Relaxed structures from a DFT study of interstitial As in MgZn3Se4 (P-43m)

They can include metastable forms and reference structures, such as a clean host or a free molecule. Learned potentials proposed many of the starting structures, and made any amorphous part.

A periodic cell (AsMg6Se24Zn18, charge +2, atomic moments summing to 0.6 μB), relaxed in r2SCAN:
49
Lattice="-5.7376 -5.7376 5.7376 -5.7376 5.7376 5.7376 -5.7376 0 -11.4751" pbc="T T T"
Zn -8.596 -0.003 -8.543
Se -10 -1.452 -7.171
Se -7.195 1.494 -7.204
Zn -8.502 -2.799 -5.791
Mg -11.456 0.034 -5.697
Mg -5.752 0.006 -5.747
Zn -8.591 2.869 -5.708
As -12.017 -4.941 -4.926
Se -12.918 -1.457 -4.255
Se -9.938 1.452 -4.262
Se -7.161 -1.463 -4.232
Se -12.938 4.156 -4.23
Se -9.836 -4.155 -4.146
Zn -3.02 0.03 -3.059
Zn -11.434 -2.77 -2.765
Zn -14.308 -0.015 -2.832
Zn -8.54 0.026 -2.841
Zn -11.313 2.798 -2.81
Se -7.172 -4.248 -1.454
Se -4.188 -1.465 -1.468
Se -12.906 1.485 -1.481
Se -7.154 1.513 -1.456
Se -15.733 -1.465 -1.448
Se -9.947 -1.396 -1.423
Se -9.96 4.277 -1.42
Zn -8.561 -2.834 -0.013
Mg -11.45 0.038 0.028
Mg -5.747 -0.02 -0.029
Zn -8.568 2.853 0.035
Se -10.047 -4.19 1.406
Se -4.162 1.375 1.372
Se -12.918 -1.457 1.46
Se -7.172 -1.459 1.489
Se -9.959 1.48 1.488
Se -7.141 4.257 1.559
Zn -5.643 -2.804 2.831
Zn -5.453 2.772 2.77
Zn -11.453 -2.811 2.888
Zn -14.249 -0.074 2.939
Zn -8.562 0.03 2.862
Zn -11.438 2.839 2.858
Se -7.247 -4.227 4.14
Se -9.97 -1.411 4.269
Se -7.115 1.547 4.251
Mg -6.786 4.579 4.528
Zn -8.609 -2.792 5.733
Mg -11.481 -0.002 5.742
Zn -8.711 2.699 5.736
Se -10.008 1.417 7.251

A periodic cell (AsMg6Se24Zn18, charge +2, atomic moments summing to 0.6 μB), relaxed in r2SCAN:
49
Lattice="-5.7376 -5.7376 5.7376 -5.7376 5.7376 5.7376 -5.7376 0 -11.4751" pbc="T T T"
Se -7.247 1.503 -7.263
Se -9.989 -1.469 -7.192
Zn -8.676 -2.979 -5.773
Mg -5.774 0.088 -5.828
Zn -8.679 2.819 -5.785
Se -7.371 -1.302 -4.382
Se -10.029 -4.306 -4.253
Se -10.115 1.503 -4.301
Zn -11.506 -2.878 -2.91
Zn -8.761 0.102 -2.876
Zn -2.741 0.171 -2.92
Zn -11.57 2.846 -2.876
Zn -5.776 2.817 -2.867
Zn -5.76 -1.78 -2.83
Se -10.014 -1.495 -1.511
Se -12.996 1.433 -1.484
Se -7.29 1.467 -1.454
Se -10.103 4.217 -1.447
Se -4.096 -1.126 -1.286
Mg -11.628 -0.148 -0.088
Zn -8.666 -2.817 0.012
Mg -0.031 -0.011 0.003
Zn -8.646 2.912 -0.006
Mg -5.812 0.159 0.123
Se -10.014 -4.275 1.438
Se -12.995 -1.585 1.449
Se -7.113 -1.578 1.409
Se -9.981 1.191 1.383
Se -1.506 -1.471 1.469
Se -4.265 1.515 1.528
Se -7.29 4.198 1.546
Zn -14.488 -0.209 2.741
Zn -5.641 -2.893 2.887
Zn -8.48 -0.249 2.878
Zn -2.884 -0.011 2.871
Zn -5.739 2.855 2.924
As -10.781 1.706 3.627
Se -7.263 1.425 4.225
Se -7.149 -4.201 4.285
Se -10.019 -1.572 4.264
Se -13.083 1.23 4.271
Se -4.308 4.278 4.277
Mg -5.777 -0.021 5.716
Zn -8.588 -2.89 5.781
Mg -11.495 -0.19 5.828
Zn -8.565 2.793 5.794
Se -7.219 -1.463 7.204
Se -10.04 1.418 7.173
Zn -8.644 -0.047 8.592

A periodic cell (AsMg6Se24Zn18, charge +1), relaxed in r2SCAN:
49
Lattice="-5.7376 -5.7376 5.7376 -5.7376 5.7376 5.7376 -5.7376 0 -11.4751" pbc="T T T"
Se -7.18 -1.455 -9.958
Se -10.008 -1.584 -7.126
Se -10.061 4.313 -7.128
Se -7.52 1.245 -7.009
Zn -8.342 -2.851 -5.844
Mg -5.619 0.036 -5.779
Mg -11.477 -5.667 -5.635
Mg -11.43 -0.135 -5.585
Zn -8.74 2.896 -5.637
Se -9.627 -4.349 -4.318
Se -7.051 -1.444 -4.297
Se -9.997 1.434 -4.179
As -10.495 -2.225 -3.458
Zn -8.336 0.144 -2.908
Zn -11.41 2.903 -2.859
Zn -12.622 -2.913 -2.818
Zn -2.816 -0.049 -2.84
Se -12.82 1.405 -1.544
Se -9.917 4.271 -1.472
Se -4.204 -1.497 -1.446
Se -9.565 -1.388 -1.368
Se -7.048 1.562 -1.449
Mg -11.363 -0.033 -0.039
Mg -5.702 -0.038 -0.01
Zn -8.529 2.884 0.018
Zn -8.369 -3.001 0.11
Se -12.863 -1.512 1.379
Se -9.922 1.447 1.441
Se -9.906 -4.294 1.465
Se -7.152 -1.441 1.521
Se -4.308 1.436 1.503
Se -7.143 4.262 1.5
Zn -11.394 -2.864 2.783
Zn -3.025 -0.154 2.846
Zn -11.363 2.862 2.846
Zn -5.784 -2.86 2.935
Zn -8.534 0.035 2.907
Zn -5.745 2.842 2.935
Zn -14.105 -0.117 2.963
Se -10.028 -1.436 4.173
Se -7.219 -4.283 4.321
Se -12.78 1.437 4.277
Se -7.117 1.41 4.364
Zn -8.804 -2.952 5.606
Mg -11.374 -0.033 5.794
Zn -8.526 2.856 5.751
Se -7.688 -1.312 7.051
Se -10.05 1.585 7.229
Zn -8.787 0.144 8.687

A periodic cell (AsMg6Se24Zn18, charge +3), relaxed in HSE06 with forces of up to 0.18 eV/Å left:
49
Lattice="-5.7376 -5.7376 5.7376 -5.7376 5.7376 5.7376 -5.7376 0 -11.4751" pbc="T T T"
Zn -8.634 -0.01 -8.503
Se -7.168 1.495 -7.231
Se -10.006 -1.445 -7.144
Zn -8.499 -2.825 -5.822
Mg -11.464 0.048 -5.681
Mg -5.76 0.013 -5.724
Zn -8.596 2.89 -5.736
As -12.275 -4.706 -4.717
Se -9.973 -4.278 -4.281
Se -12.893 -1.494 -4.266
Se -7.179 -1.491 -4.253
Se -9.929 1.46 -4.278
Se -12.791 4.359 -4.344
Zn -3.069 -0.051 -3.09
Zn -8.527 0.028 -2.858
Zn -14.298 -0.047 -2.832
Zn -11.264 2.84 -2.819
Zn -11.359 -2.731 -2.728
Se -7.197 -4.266 -1.49
Se -4.215 -1.468 -1.453
Se -12.893 1.505 -1.544
Se -15.756 -1.435 -1.434
Se -9.913 -1.374 -1.394
Se -7.147 1.495 -1.445
Se -9.959 4.292 -1.381
Zn -8.541 -2.853 -0.006
Mg -5.783 -0.05 -0.005
Mg -11.455 0.07 0.006
Zn -8.553 2.845 0.038
Se -4.145 1.345 1.336
Se -10.031 -4.193 1.431
Se -12.905 -1.448 1.424
Se -7.165 -1.51 1.54
Se -9.951 1.474 1.481
Se -7.108 4.263 1.574
Zn -11.447 2.825 2.84
Zn -5.391 2.758 2.762
Zn -11.479 -2.817 2.887
Zn -5.608 -2.827 2.871
Zn -14.265 -0.12 2.926
Zn -8.556 0.035 2.859
Se -7.094 1.563 4.249
Se -10.002 -1.388 4.255
Se -7.081 -4.331 4.361
Mg -6.831 4.479 4.435
Zn -8.667 -2.743 5.706
Mg -11.491 0.034 5.742
Zn -8.736 2.683 5.699
Se -9.981 1.42 7.26

A periodic cell (AsMg6Se24Zn18, charge +2, net moment 1 μB), relaxed in HSE06:
49
Lattice="-5.7376 -5.7376 5.7376 -5.7376 5.7376 5.7376 -5.7376 0 -11.4751" pbc="T T T"
Se -7.182 -1.434 -10.011
Se -7.204 1.45 -7.283
Zn -8.603 -2.601 -5.891
Zn -8.721 2.733 -5.893
Mg -11.447 -5.705 -5.702
Mg -5.736 0.138 -5.725
Se -7.196 -1.355 -4.282
Se -10.05 1.488 -4.259
Se -10.077 -3.929 -4.248
Zn -5.576 -2.584 -2.873
Zn -8.614 0.071 -2.862
Zn -11.626 2.775 -2.885
Zn -8.603 4.502 -2.874
Zn -2.731 0.06 -2.812
Zn -5.594 2.725 -2.762
Zn -11.63 -2.625 -2.722
Se -7.221 -3.916 -1.399
Se -10.064 -1.307 -1.419
Se -4.193 -1.303 -1.396
Se -13.08 1.476 -1.432
Se -7.229 1.496 -1.423
Se -10.196 4.06 -1.281
Mg -11.539 0.136 0.045
Zn -8.77 -2.629 0.147
Mg -5.749 0.065 0.05
Zn -8.593 2.793 0.16
Se -12.741 -1.837 1.259
Se -9.911 -4.296 1.485
Se -7.21 -1.382 1.513
Se -4.288 1.548 1.461
Se -7.193 4.322 1.451
Se -10.069 1.483 1.588
As -13.634 1.105 2.169
Zn -2.889 0.044 2.763
Zn -5.75 -2.823 2.867
Zn -8.6 0.04 2.942
Zn -5.753 2.915 2.872
Se -4.331 -1.316 4.193
Se -7.141 -4.19 4.346
Se -10.03 -1.43 4.283
Se -7.218 1.539 4.277
Mg -11.498 0.039 5.706
Mg -5.787 0.066 5.73
Zn -8.6 2.915 5.741
Zn -8.621 -2.815 5.759
Se -7.261 -1.361 7.201
Se -10.072 1.537 7.156
Zn -8.718 0.053 8.567
Se -10.035 -1.421 10.023

A periodic cell (AsMg6Se24Zn18, charge +1), relaxed in HSE06:
49
Lattice="-5.7376 -5.7376 5.7376 -5.7376 5.7376 5.7376 -5.7376 0 -11.4751" pbc="T T T"
Se -7.178 1.442 -7.316
Zn -8.582 -2.584 -5.885
Zn -8.688 2.704 -5.888
Mg -5.702 0.109 -5.759
Mg -11.403 -5.654 -5.668
Se -10.083 -3.816 -4.314
Se -7.192 -1.313 -4.283
Se -10.056 1.453 -4.278
Se -12.885 4.294 -4.288
Zn -5.583 -2.565 -2.888
Zn -11.624 2.727 -2.893
Zn -8.638 0.052 -2.838
Zn -2.693 0.065 -2.834
Zn -5.6 2.691 -2.799
Zn -8.661 4.576 -2.81
Zn -11.601 -2.603 -2.727
Se -13.112 1.468 -1.452
Se -7.157 -3.808 -1.392
Se -15.769 -1.431 -1.434
Se -4.155 -1.287 -1.421
Se -10.129 -1.236 -1.356
Se -7.209 1.459 -1.415
Se -10.233 3.941 -1.24
Zn -8.77 -2.616 0.112
Mg -5.727 0.042 0.051
Mg -11.688 0.151 0.194
Zn -8.577 2.747 0.163
Se -12.78 -1.924 1.297
Se -7.172 4.312 1.428
Se -9.876 -4.311 1.463
Se -7.222 -1.375 1.519
Se -4.274 1.554 1.451
Se -10.051 1.482 1.615
As -13.745 1.001 2.277
Zn -2.854 0.049 2.731
Zn -5.736 -2.804 2.855
Zn -5.738 2.924 2.869
Zn -8.611 0.034 2.96
Se -4.299 -1.302 4.157
Se -7.12 -4.179 4.336
Se -10.056 -1.443 4.276
Se -7.21 1.541 4.271
Zn -8.619 -2.805 5.738
Mg -5.781 0.038 5.708
Mg -11.535 0.086 5.661
Zn -8.587 2.929 5.73
Se -10.071 1.544 7.138
Se -7.273 -1.358 7.197
Zn -8.742 0.048 8.565

A periodic cell (AsMg6Se24Zn18, net moment 1 μB), relaxed in HSE06 with forces of up to 0.11 eV/Å left:
49
Lattice="-5.7376 -5.7376 5.7376 -5.7376 5.7376 5.7376 -5.7376 0 -11.4751" pbc="T T T"
Se -7.236 1.463 -7.146
Zn -8.625 -2.488 -5.99
Zn -8.626 2.869 -5.671
Mg -5.764 0.035 -5.641
As -10.464 -3.324 -4.599
Se -7.269 -1.408 -4.211
Se -4.223 1.414 -4.202
Se -10.046 1.486 -4.23
Zn -11.498 2.905 -2.872
Zn -5.815 -2.86 -2.827
Zn -8.683 0.027 -2.789
Zn -2.824 -0.02 -2.8
Zn -5.641 2.716 -2.717
Zn -11.681 -2.655 -2.637
Se -13.011 1.596 -1.47
Se -7.257 -4.249 -1.368
Se -4.314 -1.449 -1.45
Se -7.248 1.436 -1.365
Se -10.115 -1.329 -1.305
Se -10.096 4.161 -1.265
Mg -5.759 -0.023 0.045
Zn -8.702 -2.822 0.056
Mg -11.715 0.081 0.135
Zn -8.649 2.785 0.148
Se -14.982 0.446 1.178
Se -1.464 -1.419 1.448
Se -4.282 1.546 1.358
Se -7.288 -1.419 1.489
Se -7.213 4.259 1.496
Se -12.81 -1.687 1.596
Se -10.118 1.442 1.557
Zn -2.835 0.163 2.72
Zn -5.74 2.835 2.844
Zn -5.79 -2.778 2.869
Zn -8.673 0.016 2.923
Zn -14.163 -0.362 3.267
Se -4.347 -1.177 4.053
Se -4.266 4.208 4.218
Se -7.178 -4.221 4.313
Se -10.043 -1.438 4.336
Se -7.25 1.504 4.27
Mg -5.773 0.078 5.741
Zn -8.628 2.912 5.742
Mg -5.717 5.677 5.678
Zn -8.564 -2.76 5.759
Mg -11.498 0.032 5.808
Se -10.073 1.567 7.217
Se -7.3 -1.275 7.25
Zn -8.72 0.129 8.652

A periodic cell (AsMg6Se24Zn18, charge -1), relaxed in HSE06 with forces of up to 0.10 eV/Å left:
49
Lattice="-5.7376 -5.7376 5.7376 -5.7376 5.7376 5.7376 -5.7376 0 -11.4751" pbc="T T T"
Se -7.217 1.512 -7.174
Zn -8.726 -2.516 -5.867
Mg -11.384 -5.639 -5.769
Mg -5.822 0.022 -5.676
Zn -8.628 2.878 -5.671
As -10.603 -3.456 -4.699
Se -4.249 1.385 -4.255
Se -7.276 -1.399 -4.181
Se -10.052 1.47 -4.243
Zn -2.856 -0.047 -2.865
Zn -11.5 2.924 -2.912
Zn -5.841 -2.86 -2.797
Zn -8.719 0.008 -2.759
Zn -11.484 -2.672 -2.652
Zn -5.607 2.658 -2.693
Se -13.041 1.668 -1.513
Se -4.31 -1.453 -1.448
Se -7.254 -4.233 -1.302
Se -7.253 1.411 -1.343
Se -10.097 4.174 -1.286
Se -10.172 -1.237 -1.203
Zn -8.737 -2.778 0.068
Mg -5.747 -0.029 0.064
Zn -8.69 2.766 0.133
Mg -11.936 0.153 0.218
Se -14.769 0.478 1.182
Se -1.417 -1.372 1.396
Se -4.264 1.551 1.357
Se -7.29 -1.411 1.504
Se -7.219 4.223 1.473
Se -12.787 -1.778 1.64
Se -10.166 1.437 1.563
Zn -2.797 0.168 2.718
Zn -5.79 -2.798 2.879
Zn -8.689 0.029 2.922
Zn -5.713 2.852 2.856
Zn -14.129 -0.35 3.272
Se -4.326 -1.182 4.032
Se -7.242 -4.268 4.21
Se -4.276 4.249 4.237
Se -10.035 -1.452 4.337
Se -7.233 1.502 4.265
Zn -8.516 -2.791 5.732
Mg -5.765 0.027 5.733
Zn -8.595 2.927 5.741
Mg -11.484 0.022 5.821
Se -7.276 -1.313 7.249
Se -10.052 1.57 7.208
Zn -8.684 0.116 8.637

A periodic cell (AsMg6Se24Zn18, charge -3), relaxed in HSE06 with forces of up to 0.17 eV/Å left:
49
Lattice="-5.7376 -5.7376 5.7376 -5.7376 5.7376 5.7376 -5.7376 0 -11.4751" pbc="T T T"
Zn -8.561 -0.018 -8.573
Se -9.996 -1.471 -7.172
Se -7.297 1.534 -7.117
Mg -5.75 0.005 -5.797
Zn -8.6 -3.125 -5.745
Mg -11.464 0.006 -5.683
Zn -8.61 3.185 -5.733
Se -9.914 1.529 -4.359
Se -7.214 -1.472 -4.308
Se -4.157 1.308 -4.257
Se -13.064 -1.26 -4.133
Se -10.309 -3.902 -4.043
Zn -11.27 3.156 -3.101
Zn -5.732 -2.839 -2.908
Zn -2.704 -0.081 -2.85
Zn -8.649 -0.022 -2.904
Zn -11.669 -2.598 -2.645
Zn -5.506 2.574 -2.619
Zn -14.475 0.08 -2.512
Se -12.63 1.849 -1.705
Se -9.875 4.489 -1.606
Se -7.184 -4.25 -1.513
Se -4.199 -1.517 -1.495
Se -7.216 1.305 -1.372
Se -10.05 -1.307 -1.309
Zn -8.738 2.864 -0.171
Mg -16.913 0.056 -0.05
Zn -8.661 -2.9 -0.046
Mg -5.733 -0.181 0
As -14.338 -0.107 -0.016
Mg -11.77 0.063 0.039
Se -1.424 -1.303 1.304
Se -7.285 4.181 1.293
Se -4.257 1.31 1.372
Se -10.076 1.465 1.409
Se -7.272 -1.518 1.489
Se -12.496 -1.734 1.8
Zn -14.211 0.085 2.502
Zn -5.978 2.571 2.614
Zn -8.773 -0.085 2.84
Zn -5.737 -2.84 2.9
Se -4.729 3.993 3.94
Se -7.324 1.301 4.25
Se -7.134 -4.272 4.32
Se -9.93 -1.557 4.437
Mg -11.474 0 5.736
Zn -8.546 2.838 5.776
Zn -8.471 -2.873 5.898
Se -10.021 1.487 7.244

A periodic cell (AsMg6Se24Zn18, charge -2, net moment 1 μB), relaxed in HSE06:
49
Lattice="-5.7376 -5.7376 5.7376 -5.7376 5.7376 5.7376 -5.7376 0 -11.4751" pbc="T T T"
Se -7.216 1.504 -7.191
Se -10.087 4.256 -7.124
Zn -8.688 -2.632 -5.759
Mg -11.27 -5.454 -5.655
Mg -5.821 -0.005 -5.709
Zn -8.636 2.834 -5.668
Mg -11.438 -0.338 -5.65
As -10.923 -3.025 -4.888
Se -4.231 1.328 -4.265
Se -10.071 1.387 -4.284
Se -7.249 -1.387 -4.145
Zn -11.472 2.914 -2.996
Zn -2.818 -0.074 -2.865
Zn -5.829 -2.868 -2.778
Zn -11.582 -2.596 -2.682
Zn -8.744 -0.004 -2.74
Zn -5.598 2.605 -2.702
Se -12.985 1.704 -1.564
Se -4.27 -1.481 -1.436
Se -10.065 4.188 -1.353
Se -7.239 -4.262 -1.29
Se -7.237 1.37 -1.324
Se -10.195 -1.252 -1.184
Zn -8.743 -2.806 0.057
Mg -5.709 -0.053 0.086
Zn -8.689 2.766 0.105
Mg -12.027 0.136 0.228
Se -14.608 0.688 1.087
Se -1.346 -1.339 1.325
Se -4.259 1.57 1.359
Se -7.319 -1.398 1.486
Se -10.182 1.435 1.539
Se -7.196 4.167 1.486
Se -12.794 -1.844 1.659
Zn -2.759 0.158 2.656
Zn -5.805 -2.742 2.884
Zn -8.692 0.054 2.927
Zn -5.706 2.802 2.935
Zn -14.135 -0.306 3.153
Se -4.208 -1.223 3.959
Se -7.232 -4.274 4.194
Se -10.031 -1.478 4.314
Se -7.157 1.371 4.34
Zn -8.519 2.879 5.733
Zn -8.467 -2.768 5.754
Mg -11.463 -0.021 5.834
Se -10.105 1.623 7.189
Se -7.528 -1.19 7.375
Zn -8.851 0.231 8.77

A periodic cell (AsMg6Se24Zn18, charge +5), relaxed in HSE06:
49
Lattice="-5.7376 -5.7376 5.7376 -5.7376 5.7376 5.7376 -5.7376 0 -11.4751" pbc="T T T"
Zn -8.641 0.228 -8.383
Se -9.912 -1.451 -7.233
Se -7.147 1.557 -7.133
Zn -8.445 -2.805 -5.849
Mg -11.408 -0.031 -5.722
Mg -5.722 0.009 -5.688
Zn -8.455 2.855 -5.532
Se -12.697 4.436 -4.402
Se -9.934 -4.323 -4.332
Se -7.195 -1.485 -4.278
Se -9.942 1.431 -4.3
Se -12.874 -1.432 -4.193
Zn -2.976 -0.225 -3.16
Zn -8.569 -0.034 -2.873
Zn -14.176 0.161 -2.906
Zn -11.463 -2.833 -2.804
Zn -5.686 2.827 -2.833
Zn -11.13 2.698 -2.678
Se -7.182 -4.285 -1.495
Se -9.925 -1.525 -1.502
Se -4.312 -1.463 -1.463
Se -12.814 1.489 -1.461
Se -7.223 1.485 -1.52
Se -15.676 -1.358 -1.377
Se -9.96 4.327 -1.411
Zn -8.593 -2.945 -0.034
Mg -11.338 -0.031 -0.02
Mg -6.015 -0.02 0.016
Mg -2.933 0.048 -0.041
As -16.992 0.054 0.007
Zn -8.568 2.852 -0.025
Se -7.097 4.267 1.379
Se -9.965 -4.271 1.492
Se -7.244 -1.583 1.513
Se -12.79 -1.447 1.488
Se -9.916 1.463 1.459
Se -4.315 1.49 1.483
Zn -5.466 -2.679 2.644
Zn -11.569 2.7 2.692
Zn -8.584 -0.026 2.843
Zn -14.177 -0.159 2.949
Zn -5.868 2.982 2.953
Se -7.096 1.384 4.223
Se -9.937 -1.496 4.252
Se -6.936 -4.349 4.38
Zn -8.626 2.666 5.495
Mg -11.397 0.028 5.657
Zn -8.679 -2.604 5.924
Se -9.896 1.474 7.152

A periodic cell (AsMg6Se24Zn18, charge +4, net moment 1 μB), relaxed in HSE06:
49
Lattice="-5.7376 -5.7376 5.7376 -5.7376 5.7376 5.7376 -5.7376 0 -11.4751" pbc="T T T"
Zn -8.595 0.127 -8.421
Se -9.934 -1.466 -7.207
Se -7.135 1.523 -7.164
Zn -8.457 -2.822 -5.819
Mg -11.408 -0.009 -5.726
Mg -5.699 0.008 -5.704
Zn -8.463 2.854 -5.6
Se -9.899 -4.283 -4.293
Se -7.177 -1.468 -4.278
Se -9.938 1.45 -4.301
Se -12.826 4.322 -4.302
Se -12.864 -1.448 -4.228
Zn -2.901 -0.121 -3.083
Zn -8.57 -0.021 -2.875
Zn -14.19 0.107 -2.905
Zn -11.443 -2.845 -2.829
Zn -11.193 2.74 -2.727
Se -7.172 -4.277 -1.479
Se -9.936 -1.503 -1.498
Se -4.283 -1.461 -1.457
Se -15.621 -1.438 -1.453
Se -12.83 1.485 -1.474
Se -7.213 1.494 -1.515
Se -9.952 4.32 -1.435
Zn -8.587 -2.913 -0.029
As -16.995 0.02 0.004
Mg -11.358 -0.018 -0.017
Mg -5.967 -0.005 0.008
Mg -2.896 0.022 -0.014
Zn -8.573 2.862 -0.022
Se -7.117 4.266 1.406
Se -9.964 -4.261 1.481
Se -7.228 -1.546 1.506
Se -12.816 -1.449 1.473
Se -9.929 1.472 1.461
Se -4.283 1.481 1.478
Zn -5.521 -2.723 2.7
Zn -11.551 2.732 2.724
Zn -11.426 -2.893 2.887
Zn -14.201 -0.108 2.918
Zn -8.588 -0.013 2.853
Zn -5.829 2.969 2.949
Se -7.117 1.41 4.237
Se -7.066 -4.288 4.305
Se -9.951 -1.48 4.255
Zn -8.589 2.701 5.603
Mg -11.411 0.015 5.682
Zn -8.612 -2.666 5.834
Se -9.925 1.455 7.18

A periodic cell (AsMg6Se24Zn18, charge +5), relaxed in DD-RSH-CAM:
49
Lattice="-5.7376 -5.7376 5.7376 -5.7376 5.7376 5.7376 -5.7376 0 -11.4751" pbc="T T T"
Zn -8.641 0.22 -8.375
Se -9.926 -1.455 -7.221
Se -7.141 1.549 -7.127
Zn -8.441 -2.805 -5.847
Mg -11.408 -0.035 -5.721
Mg -5.724 0.011 -5.686
Zn -8.453 2.858 -5.53
Se -12.696 4.44 -4.41
Se -9.945 -4.336 -4.342
Se -7.187 -1.475 -4.28
Se -9.956 1.431 -4.312
Se -12.865 -1.43 -4.199
Zn -2.969 -0.225 -3.165
Zn -8.573 -0.028 -2.877
Zn -14.173 0.161 -2.905
Zn -11.46 -2.835 -2.802
Zn -5.687 2.831 -2.835
Zn -11.144 2.709 -2.687
Se -7.172 -4.284 -1.488
Se -9.93 -1.515 -1.497
Se -4.313 -1.454 -1.451
Se -12.806 1.48 -1.45
Se -7.218 1.482 -1.514
Se -15.684 -1.348 -1.366
Se -9.973 4.34 -1.408
Zn -8.596 -2.943 -0.034
Mg -11.332 -0.029 -0.019
Mg -6.015 -0.02 0.013
Mg -2.937 0.043 -0.038
As -16.995 0.051 0.007
Zn -8.569 2.859 -0.028
Se -7.081 4.271 1.371
Se -9.974 -4.277 1.486
Se -7.238 -1.576 1.505
Se -12.781 -1.434 1.479
Se -9.919 1.464 1.452
Se -4.316 1.475 1.471
Zn -5.48 -2.694 2.653
Zn -11.558 2.712 2.702
Zn -8.583 -0.024 2.84
Zn -5.855 2.974 2.947
Zn -14.176 -0.155 2.951
Se -7.082 1.373 4.226
Se -9.944 -1.484 4.256
Se -6.939 -4.363 4.387
Zn -8.622 2.654 5.498
Mg -11.398 0.03 5.653
Zn -8.678 -2.602 5.92
Se -9.907 1.46 7.15

A periodic cell (AsMg6Se24Zn18, charge +4, net moment 1 μB), relaxed in DD-RSH-CAM:
49
Lattice="-5.7376 -5.7376 5.7376 -5.7376 5.7376 5.7376 -5.7376 0 -11.4751" pbc="T T T"
Zn -8.599 0.123 -8.411
Se -9.948 -1.469 -7.196
Se -7.128 1.515 -7.158
Zn -8.452 -2.82 -5.818
Mg -11.408 -0.011 -5.725
Mg -5.7 0.009 -5.702
Zn -8.46 2.854 -5.598
Se -9.908 -4.296 -4.307
Se -7.169 -1.458 -4.28
Se -9.95 1.448 -4.311
Se -12.829 4.327 -4.309
Se -12.855 -1.443 -4.234
Zn -2.897 -0.122 -3.091
Zn -8.573 -0.015 -2.879
Zn -14.187 0.11 -2.905
Zn -11.441 -2.847 -2.828
Zn -11.205 2.75 -2.735
Se -7.163 -4.277 -1.472
Se -9.942 -1.494 -1.493
Se -12.821 1.477 -1.464
Se -7.207 1.489 -1.509
Se -4.284 -1.453 -1.447
Se -15.626 -1.427 -1.443
Se -9.964 4.331 -1.431
Zn -8.589 -2.911 -0.03
As -16.995 0.016 0.005
Mg -11.353 -0.016 -0.016
Mg -5.965 -0.006 0.006
Mg -2.899 0.018 -0.012
Zn -8.574 2.866 -0.025
Se -7.104 4.268 1.397
Se -9.973 -4.266 1.474
Se -7.222 -1.539 1.498
Se -12.807 -1.437 1.465
Se -9.933 1.47 1.454
Se -4.284 1.468 1.468
Zn -5.533 -2.735 2.708
Zn -11.54 2.743 2.733
Zn -11.427 -2.89 2.886
Zn -14.198 -0.106 2.921
Zn -8.588 -0.011 2.85
Zn -5.818 2.962 2.942
Se -7.104 1.4 4.24
Se -7.064 -4.303 4.316
Se -9.96 -1.47 4.259
Zn -8.589 2.688 5.605
Mg -11.413 0.015 5.679
Zn -8.614 -2.66 5.833
Se -9.938 1.441 7.178

A periodic cell (AsMg6Se24Zn18, charge +3), relaxed in DD-RSH-CAM:
49
Lattice="-5.7376 -5.7376 5.7376 -5.7376 5.7376 5.7376 -5.7376 0 -11.4751" pbc="T T T"
Zn -8.635 -0.017 -8.503
Se -7.161 1.484 -7.228
Se -10.015 -1.433 -7.132
Zn -8.502 -2.826 -5.821
Mg -5.766 0.011 -5.721
Mg -11.467 0.056 -5.676
Zn -8.594 2.885 -5.738
As -12.286 -4.711 -4.721
Se -12.776 4.355 -4.358
Se -9.98 -4.288 -4.286
Se -12.89 -1.489 -4.278
Se -7.179 -1.487 -4.253
Se -9.932 1.454 -4.281
Zn -3.085 -0.048 -3.1
Zn -8.524 0.034 -2.856
Zn -14.294 -0.049 -2.83
Zn -11.256 2.843 -2.813
Zn -11.36 -2.723 -2.723
Se -7.196 -4.265 -1.482
Se -12.887 1.502 -1.539
Se -4.211 -1.463 -1.445
Se -15.76 -1.437 -1.432
Se -9.917 -1.362 -1.39
Se -7.135 1.499 -1.439
Se -9.962 4.301 -1.366
Zn -8.542 -2.845 -0.005
Mg -5.787 -0.059 -0.011
Mg -11.452 0.076 0.007
Zn -8.546 2.849 0.046
Se -4.145 1.325 1.317
Se -10.045 -4.188 1.419
Se -12.904 -1.437 1.412
Se -7.157 -1.506 1.544
Se -9.957 1.475 1.476
Se -7.097 4.27 1.584
Zn -5.373 2.745 2.751
Zn -11.444 2.831 2.846
Zn -11.479 -2.804 2.883
Zn -5.603 -2.827 2.877
Zn -14.268 -0.119 2.928
Zn -8.552 0.046 2.86
Se -10.005 -1.374 4.26
Se -7.086 1.57 4.258
Se -7.074 -4.356 4.357
Mg -6.826 4.463 4.426
Zn -8.668 -2.746 5.696
Mg -11.5 0.03 5.741
Zn -8.75 2.671 5.707
Se -9.996 1.401 7.26

A periodic cell (AsMg6Se24Zn18, charge +2, net moment 1 μB), relaxed in DD-RSH-CAM:
49
Lattice="-5.7376 -5.7376 5.7376 -5.7376 5.7376 5.7376 -5.7376 0 -11.4751" pbc="T T T"
Se -7.174 -1.433 -10.009
Se -7.196 1.436 -7.288
Zn -8.608 -2.599 -5.889
Zn -8.712 2.731 -5.902
Mg -11.446 -5.711 -5.699
Mg -5.732 0.142 -5.727
Se -7.188 -1.345 -4.287
Se -10.053 1.499 -4.26
Se -10.079 -3.957 -4.247
Zn -5.577 -2.584 -2.866
Zn -8.614 0.077 -2.865
Zn -11.629 2.776 -2.868
Zn -8.6 4.476 -2.877
Zn -2.722 0.058 -2.801
Zn -5.586 2.721 -2.77
Zn -11.624 -2.625 -2.717
Se -7.224 -3.946 -1.397
Se -10.071 -1.286 -1.412
Se -4.202 -1.294 -1.388
Se -13.095 1.464 -1.432
Se -7.23 1.504 -1.42
Se -10.202 4.077 -1.273
Mg -11.544 0.145 0.047
Mg -5.753 0.074 0.048
Zn -8.778 -2.635 0.139
Zn -8.605 2.794 0.166
Se -12.725 -1.835 1.243
Se -7.193 4.327 1.444
Se -9.905 -4.312 1.483
Se -7.208 -1.384 1.494
Se -4.296 1.551 1.457
Se -10.07 1.471 1.599
As -13.629 1.124 2.163
Zn -2.894 0.042 2.757
Zn -5.752 -2.821 2.867
Zn -8.59 0.033 2.945
Zn -5.753 2.924 2.873
Se -4.34 -1.311 4.202
Se -10.037 -1.426 4.284
Se -7.213 1.541 4.281
Se -7.129 -4.19 4.361
Mg -11.498 0.033 5.704
Mg -5.785 0.074 5.732
Zn -8.601 2.92 5.743
Zn -8.621 -2.81 5.758
Se -10.082 1.536 7.145
Se -7.245 -1.361 7.194
Zn -8.726 0.046 8.554
Se -10.036 -1.414 10.03
